Calculated properties

Q: What does DD-r2SCAN give for Li on Zr's site in monoclinic ZrO2 (P21/c) (net spin 1 μB at charge -2 and 0 μB at charge -3) (remark: one charge is never the lowest (negative U); the host also self-traps holes; from an extrapolated curve; such barriers missed their lab check, and real ones can be far lower)?
A: The classical capture barrier from the configuration-coordinate curves (hole capture at charge -3) is 0.02 eV and the Marcus capture barrier (hole capture at charge -3) is 0.01 eV.

Q: What does RPBE//rev-vdW-DF2 give for CH3NCH2(ads) → CH3NCH(ads) + H(ads) on Si-terminated IrSi(011) (axes b < a < c) (remark: not checked against measurements)?
A: The reaction energy (each species adsorbed separately) is -0.28 eV.

Q: What does PBEsol give for RuZrSi (P-62m) (r2SCAN-relaxed structure)?
A: The mean Fermi velocity is 4.83 ×10⁵ m/s.

Q: What does PBEsol give for the band of the C-H stretch of CH3 bonded to Si (one mode per cell) on amorphous SiO2 with 4.1 Si-CH3 per nm² (supercell cross-section 1.5 nm²) (remark: one small patch, and a learned potential made the glass)?
A: The mean length of the stretching bonds is 1.091 Å.

Task: estimate the harmonic transition-state theory on r2SCAN+rVV10//rev-vdW-DF2 result for Ta(NH3)Cl5* decomposition to TaCl5* and NH3* over the N-terminated (10-11) facet of epsilon-TaN (remark: the same calculation in rev-vdW-DF2 missed its lab check on barriers; the barrier may be far too high, as the path may not begin at the reactant's lowest pose; only an estimate, as no saddle converged).
Answer: log10 of the forward rate constant in s⁻¹ (200 °C) 9.8, log10 of the forward rate constant in s⁻¹ (300 °C) 10.3, log10 of the forward rate constant in s⁻¹ (400 °C) 10.6 and log10 of the backward rate constant in s⁻¹ (300 °C, per site at unit coverages) 1.3

Q: What does ωB97X-D3(BJ) give for gaseous AlH(NHtBu) (name: (tert-butylamido)hydridoaluminium)?
A: The Al-H distance (center to ligand) is 1.607 Å, the Al-N distance is 1.779 Å and the H-Al-N angle is 113 degrees.

Q: What does RPBE//r2SCAN+rVV10 give for the reaction H(g) → H(surface) on initially clean RuAl(110) after adsorption of 23.9 H atoms per nm² (1.00 nm^2 surface supercell) (remark: r2SCAN+rVV10 missed its lab check; r2SCAN+rVV10's magnetism here may be an artefact)?
A: The mean reaction energy (from zero up to this coverage) is -2.57 eV.

Task: estimate the rev-vdW-DF2//r2SCAN+rVV10 result for the reaction Al* + F* + Hhfac(g) → Al(hfac)* + HF(g) at a top Al atom (originally bonded to 5 F) on non-crystalline AlF3 (1.39 nm^2 surface supercell) (remark: not checked against measurements; one site of one small amorphous model).
Answer: reaction energy of the ligand's uptake -0.27 eV

Task: estimate the transition-state theory on r2SCAN+rVV10 result for the reaction SiH4 → SiH3* + H* (opening one of the surface's Si-Si bonds) on Cl-terminated Si(100)-(2×1), one Cl per surface dimer atom (1.18 nm² supercell, gas pressure 10 Pa) (remark: this method missed its lab check on sticking probabilities; the product can fall back, so it assumes a further step that takes 1 s; with estimated vibrations).
Answer: log10 of the net rate per site in s⁻¹, ignoring competing reactions (150 °C) -25.1, log10 of the net rate per site in s⁻¹, ignoring competing reactions (250 °C) -20.0, log10 of the net rate per site in s⁻¹, ignoring competing reactions (350 °C) -17.3 and log10 of the net rate per site in s⁻¹, ignoring competing reactions (450 °C) -16.5

Q: What does r2SCAN ΔSCF give for a Ga atom (with a share of the trapped electrons; neighbours O at 1.90, 1.92 and 1.92 Å; nearest metal Zn at 2.45 Å; 1.6 Å from the defect) at an O vacancy (charge 0; the missing O was bonded to 1 Ga and 2 Zn; nearest metals Zn at 1.6 Å, Ga at 1.6 Å, Zn at 2.2 Å, Zn at 2.6 Å and Ga at 3.3 Å) in amorphous In-Ga-Zn oxide (In:Ga:Zn = 1:3:6) (remark: not checked against measurements; a learned potential made the glass)?
A: The core-level Ga 2p binding-energy shift (relative to its element's mean in the defect-free film) is -0.45 eV.

Task: estimate the PBEsol ΔSCF on r2SCAN+rVV10 geometries result for a C atom (in C4F5; bonded to F and C, and to O of the surface) of reacted hexafluorobutadiene (split into F (on Ir) and C4F5 (on Ir and O)) on Ir(111)-(2×2) with 0.25 ML of O in fcc sites (adsorbed at an areal density of 0.98/nm²) (remark: not checked against measurements; other products may be lower).
Answer: core-level C 1s binding-energy shift (relative to C bonded to 2 F and C in gaseous C4F6, after adding the adsorbate-free surface's work function) -2.49 eV

Task: estimate the rev-vdW-DF2 result for Ru(10-11) slab with a CH3O adsorbate layer (cell cross-section 0.93 nm^2) (remark: lies above a mixture of thinner and denser layers in rev-vdW-DF2).
Answer: work function (11.9 per nm²) 3.40 eV and mean Bader charge per adsorbate (11.9 per nm²) -0.49 e

Task: estimate the PBE0-D3(BJ)//ωB97X-D3(BJ) result for the gas-phase dissociative electron attachment e⁻ + Ru(allyl)Cl(CO)3 → RuCl(CO)3 + allyl⁻ (remark: not checked against measurements).
Answer: thermochemical threshold energy at 0 K 2.08 eV

Q: What does r2SCAN+rVV10 give for N2O adsorbed on β-Si3N4(0001) with 6.0 NH2 and 6.0 NH per nm² (coverage 0.67 per nm², intact)?
A: The net Bader charge on the adsorbate is -0.02 e and the vacuum level shift on adsorption is 0.05 eV.

Q: What does RPBE//rev-vdW-DF2 give for cyclo[C(CH2CH3)(SiH3)CHCHCHCH](ads) → cyclo[C(CH2CH3)(SiH2)CHCHCHCH](ads) + H(ads) over Si-terminated NiSi2 (111)?
A: The energy of the transition state relative to the gas-phase reactant is 1.14 eV.

Task: estimate the r2SCAN+rVV10 result for NH2 on a fluorinated rutile TiO2(110) slab with 5.2 terminal and 5.2 bridging F per square nanometre (adsorbed as the whole molecule, 0.87 per square nanometre) (remark: not checked against measurements; depends on the slab's thickness; the surface is metastable, as it has a lower form).
Answer: adsorption energy (negative if bound) -0.61 eV

Q: What does rev-vdW-DF2 give for AlCl3(ads) on Al3Ti(110) with Al termination (remark: this method missed its lab check)?
A: The adsorption energy (negative if bound) is -2.06 eV and the formation energy (against Al(s), HCl(g) and H2(g)) is -5.07 eV.

Task: estimate the r2SCAN-D4//ωB97X-D3(BJ) result for the reaction SiHClBrI(g) + e⁻ → SiHClBr⁻(g) + I(g) (remark: not checked against measurements).
Answer: thermochemical threshold energy at 0 K 0.74 eV

Q: What does ωB97M-V//ωB97X-D3(BJ) give for the gas-phase dissociation Rh(hfac)(CO)⁺ → Rh(hfac)⁺ + CO (hfac: hexafluoroacetylacetonato) (remark: not checked against measurements)?
A: The dissociation energy at 0 K is 1.66 eV.

Task: estimate the DD-PBE0 on HSE06 geometries result for a La_Hf center in ordered Hf0.5Zr0.5O2 (Pc) (polar orthorhombic phase, Hf and Zr in alternate (001) planes, charge +2, spin 3/2, about C1 symmetry, nucleus: Zr with 7 O at 2.03 to 2.28 Å, 7.65 Å from the atom with the most spin) (remark: a lower, rearranged state exists; the defect's images may have set the spin's place).
Answer: quadrupole coupling eQVzz/h of ⁹¹Zr 23.3 MHz and net spin on the atom (in its Voronoi cell) 0.008 electrons

Q: What does HSE06-D3//r2SCAN+rVV10 give for C2H6 adsorbed on hydroxylated bixbyite Y2O3(111), with 3.1 bridging OH per nm² (coverage 0.52 per nm², intact) (remark: not checked against measurements)?
A: The adsorption energy (negative if bound) is -0.47 eV.

Q: What does RPBE//rev-vdW-DF2 give for the reaction Al(CH3CH(CH2)CH3)3Cl* → Al(CH3CH(CH2)CH3)2Cl* + CH3CH(CH2)CH3* on Al-terminated γ-TiAl(110) (remark: this method puts whole depositions too far uphill)?
A: The reaction energy (each species adsorbed separately) is -0.28 eV.

Task: estimate the HSE06 on r2SCAN geometries result for a Zn atom (bonded to 4 O at 1.91 to 2.11 Å) in amorphous InGaZnO4 of low density (4.75 g/cm³) (defect-free, quenched sample 7) (remark: such values missed their lab check; a learned potential made the glass).
Answer: quadrupole coupling C_Q of ⁶⁷Zn 21.6 MHz

Task: estimate the RPBE on rescaled r2SCAN geometries result for a freestanding nanowire (growth direction [001], diameter 0.48 nm) of Al2Cu (I4/mcm) (Al4Cu2 per period, 6 atoms in total) (remark: not checked against measurements).
Answer: excess energy over the bulk crystal (0 K) 0.933 eV/atom and excess energy per nominal surface area (0 K) 1.20 J/m²

Task: estimate the r2SCAN+rVV10 result for a 4-layer stack of BN in Ab Bc Ab Bc stacking (stacking sequence read from the bottom up, capital letters denote anions).
Answer: spacing between the facing atomic planes of layers 1 and 2 (from the bottom) 3.277 Å, spacing between the facing atomic planes of layers 2 and 3 (from the bottom) 3.264 Å and spacing between the facing atomic planes of layers 3 and 4 (from the bottom) 3.276 Å

Task: estimate the LAK + Boltzmann transport with a constant relaxation time result for InPt2Ca2 (C2/c) (structure optimized with r2SCAN, axes chosen so that a > c > b) (remark: the same calculation in r2SCAN missed its lab check on Hall coefficients for a constant mean free path; the mean Hall coefficient's sign depends on the scattering that is assumed).
Answer: ordinary weak-field Hall coefficient at 295 K (negative if electron-like) (averaged over directions) -4.01 ×10⁻¹⁰ m³/C

Task: estimate the rev-vdW-DF2 result for single S vacancy in a freestanding 1T-HfS2 monolayer (remark: depends on the cell's size; not checked against measurements).
Answer: formation energy when neutral (from α-S) 3.30 eV, formation energy when neutral (Hf-rich) 0.94 eV and formation energy when neutral (S-rich) 3.30 eV

Task: estimate the ωB97M-V//ωB97X-D3(BJ) result for the gas-phase ion-pair formation e⁻ + Ru(allyl)I(CO) → Ru(allyl)I⁻ + CO⁺ + e⁻ (remark: not checked against measurements).
Answer: thermochemical threshold energy at 0 K 14.08 eV

Q: What does PBE0-D3(BJ)//ωB97X-D3(BJ) give for the gas-phase dissociative electron attachment e⁻ + CrOCl3 → CrOCl2 + Cl⁻ (remark: not checked against measurements)?
A: The thermochemical threshold energy at 0 K is -1.37 eV.

Task: estimate the scalar-relativistic r2SCAN result for a pair of neutral B and Hf atoms in vacuum (state: lowest found, energy reference: free atoms) (remark: not checked against measurements; lacks spin-orbit coupling, which matters here).
Answer: interaction energy (1.3 Å apart) 7.661 eV, interaction energy (1.4 Å apart) 3.919 eV, interaction energy (1.5 Å apart) 1.463 eV, interaction energy (1.6 Å apart) -0.243 eV and interaction energy (1.8 Å apart) -2.117 eV

Q: What does HSE06 give for V_O near the interface of m-HfO2 (001) over amorphous SiO2 (2.5 Å into the monoclinic HfO2 from interface 1, at a site bonded to 4 Hf, Fermi level at the VBM of monoclinic HfO2, against O2 molecules) (remark: one site in one model; not checked against measurements)?
A: The formation energy (charge +2) is -0.79 eV, the formation energy (charge +1) is 2.81 eV, the formation energy (charge 0) is 6.27 eV, the formation energy (charge -1) is 11.36 eV and the formation energy (charge -2) is 16.85 eV.

Task: estimate the r2SCAN+rVV10 result for the reaction Ta-O + H2O → Ta-OH + H-O of one molecule with one Ta-O bond in non-crystalline Ta2O5 (lowest-lying among such bonds considered) (remark: this method missed its lab check on reaction energies; a learned potential made the glass; the search is unsure in glasses with a metal; the attacked bond doesn't fully break).
Answer: reaction energy (from the free gas and the empty glass, negative if favourable) -1.36 eV